crystal & symmetry & theory & remark & E_f [eV/atom] \\
\hline
Ca2MgNi2 & Immm & DFT (PBEsol) & - & -0.12 \\
HfZrTiNi & I4/mmm & DFT-LDA & doubtful: it includes the strain energy of another functional's geometry & -0.19 \\